Compound & System & Functional & Remark & Result \\
\hline
the reaction MoOBr3* → MoOBr2* + Br* on Mo/Si-terminated tetragonal MoSi2(110) & - & r2SCAN+rVV10//rev-vdW-DF2 & the same calculation in rev-vdW-DF2 missed its lab check & reaction barrier measured from the adsorbed reactant 0.17 eV \\
β-silicon nitride & Sb$_\text{N}$ defect, on N bonded to 3 Si at 1.74 Å on average, magnetization 1 μB per cell at charge -3 and 0 μB per cell at charge -4 & HISS & it has rearranged away from the named sites; one charge is never the lowest (negative U); an unsure charge correction; such barriers missed their lab check, and real ones can be far lower & classical electron capture barrier at charge -3 from the configuration coordinate diagram 0.00 eV; non-radiative electron-capture barrier by Marcus theory, starting from charge state -3 0.00 eV \\
gas-phase dissociative ionization e⁻ + GaCl2(Me-amd) → GaCl(Me-amd) + Cl⁺ + 2 e⁻ & Me-amd: N,N'-dimethylacetamidinato & PBE0-D3(BJ)//ωB97X-D3(BJ) & not checked against measurements & reaction threshold energy from thermochemistry at 0 K 17.43 eV \\
Al(CH$_{3}$)$_{2}$(ads) on Al-terminated CuAl$_{2}$(001), θ phase & - & rev-vdW-DF2 & - & shortest Al–Cu bond length between adsorbate and surface 2.51 Å; shortest adsorbate-surface Al-Al bond length 2.63 Å; shortest C–Al bond length between adsorbate and surface 2.24 Å; d$_{max}$(Al-C) within the adsorbate 2.15 Å; d$_{max}$(C-H) within the adsorbate 1.11 Å \\
CH2C adsorbed on Ru(10-15) & - & optB88-vdW//rev-vdW-DF2 & the same calculation in rev-vdW-DF2 missed its lab check & formation energy referenced to gas-phase CH$_{4}$ and H$_{2}$ 1.27 eV \\
surface-bound HCN on (001)-oriented, Mo/N-terminated beta-phase Mo$_{2}$N & - & r2SCAN+rVV10//rev-vdW-DF2 & the same calculation in rev-vdW-DF2 missed its lab check on binding energies & ΔG of adsorption at 200 °C and a pressure of 10 Pa, harmonic adsorbate model -1.35 eV; ΔG of adsorption at 300 °C and a pressure of 10 Pa, harmonic adsorbate model -1.10 eV; ΔG of adsorption at 400 °C and a pressure of 10 Pa, harmonic adsorbate model -0.84 eV \\
O_i defect in amorphous In-Zn oxide, cation ratio In:Zn = 5:1 & at the position where it settles into a peroxide moiety at charge 0, one O bridging In atoms at 2.12 and 2.19 Å, the other bridging In atoms at 2.18 and 2.42 Å & r2SCAN & a learned potential made the glass; not checked against measurements, and a related check on crystals missed; a single hole may be bound too weakly; one site in one model & effective Hubbard correlation energy U of the defect -0.52 eV \\
decomposition of surface-bound SiHI to surface-bound SiI and hydrogen adatom on Cu(111) & - & rev-vdW-DF2 & this method missed its lab check & reaction barrier measured from the adsorbed reactant 0.41 eV \\
baddeleyite (zirconia) & H$_\text{i}$ defect, spin-polarized, total moment 1 μB at charge state 0 and 0 μB at charge state -1, not the lowest-energy structure but a metastable one at charge state -1 & HISS & one charge is never the lowest (negative U); a lower electronic state was found; the host also self-traps holes; such values missed their lab check & E$_{em}$ for hole capture at q = -1 (vertical, if radiative) 5.26 eV \\
monoclinic hafnium oxide & H$_\text{i}$-C$_\text{O}$, charge 0, spin 1/2, on the O site with 3 Hf at a mean 2.08 Å, about C1 symmetry, nucleus: Hf with 6 O at 2.08 to 2.21 Å, 1 C at 2.18 Å and 1 H at 2.24 Å, 2.18 Å from the atom with the most spin & PBEsol on HSE06 geometries & this charge is never the stable one; the isotropic part lacks core polarization & ¹⁷⁷Hf isotropic hyperfine parameter a$_{iso}$ 22.1 MHz; dipolar ¹⁷⁷Hf hyperfine coupling constant T (A∥ = a$_{iso}$ + 2T) 3.51 MHz \\
4H-silicon carbide & Sc$_\text{Si}$ defect, at the k site of Si, total magnetic moment 1 μ_B for q = 0 and 0 μ_B for q = -1 & DD-r2SCAN & such values missed their lab check & E$_{em}$^vert (e⁻ capture, initial q = 0) 2.40 eV; E$_{abs}$ for electron photoemission to the conduction band from q = -1 (vertical) 3.24 eV; E$_{em}$ for hole capture at q = -1 (vertical, if radiative) 0.26 eV; vertical photoionisation energy for hole release from charge state 0 1.10 eV \\
gaseous Ni(OAc)2 & name: bis(acetato)nickel & ωB97X-D3(BJ) & a ground state's spin is unsure & zero-point vibrational energy (ZPVE) 2.832 eV \\